compound, symmetry, method, C44 [GPa], Voigt-Reuss-Hill Poisson ratio ν_VRH, polycrystalline P-wave velocity [km/s], S-wave velocity of the polycrystalline material [km/s], Debye temperature derived from elastic moduli [K]
hexagonal Cd3S2Te, P63mc, Stillinger-Weber (force field), 28.98, 0.261, 4.194, 2.384, 261.1